Calculated properties

ωB97X-D3(BJ) gives the reactant complex of the gas-phase oxidative addition IrCp + HI → IrHCpI (triplet) a I-H distance (bond that the reaction breaks) of 1.62 Å, a I-H Mayer bond order (bond that the reaction breaks) of 0.93, a Ir-I distance (bond that the reaction forms) of 2.54 Å, a Ir-I Mayer bond order (bond that the reaction forms) of 0.73, a Ir-H distance (bond that the reaction forms) of 3.39 Å and a Ir-H Mayer bond order (bond that the reaction forms) of 0.03.